compound & space group & method & result \\
\hline
Pt7AlSi2 & I4/mmm & r²SCAN & field gradient Vzz (Al) -0.10 ×10²¹ V/m²; field gradient's asymmetry (Al) 0.00; quadrupole coupling size (Al) 0.366 MHz; highest NQR line (Al) 0.110 MHz; field gradient Vzz (Si) 0.37 ×10²¹ V/m²; field gradient's asymmetry (Si) 0.00 \\
AlPt₅Sc₄ & P4/mmm, #123 & r²SCAN & interband ε2 (0.5 eV) 62; interband ε2 (0.75 eV) 51; interband ε2 (1 eV) 20; interband ε2 (1.25 eV) 13; interband ε2 (1.5 eV) 12; interband ε2 (2 eV) 9.8 \\
BaH₅Ir & Pna2₁, #33 & HSE & calculated band gap 3.6 eV \\
CaGaMgPt & Amm2, #38 & r²SCAN & formation energy -0.8 eV per atom \\